At the RPA@r2SCAN level, ZrPdHg2 (P4/mmm) (remark: doubtful: the cell and its end members may not have kept one structure) shows a mixing energy relative to ZrHg and PdHg in the P4/mmm structure of 61.40 meV atom⁻¹.